DFT results

Calculations on Sn4CuAu3 [P-3m1] (+2% (0001) biaxial strain) with rSCAN yield a DOS at the Fermi level of 0.329 states/eV per atom, an energy difference ΔE with respect to the unstrained lattice of 8.690 meV per atom and an average in-plane stress (tensile positive) of 3.071 GPa.